Task: estimate the r²SCAN+D3(BJ) result for P2S (C2/m).
Answer: V/N 21.9 Å³ per atom

Task: estimate the HISS result for famatinite-type AsCu3Se4 (remark: doubtful).
Answer: computed energy gap 0.98 eV
Measurements on it find a band gap of 0.88 eV (298 K).

Task: estimate the DFT-HSE06 result for CuSnY (P63mc).
Answer: D(E) averaged from about 0.2 eV below to about 0.2 eV above EF 0.108 states/eV per atom

Task: estimate the DFT-PBEsol result for YScSe2 (P4/mmm).
Answer: formation enthalpy -1.74 eV atom⁻¹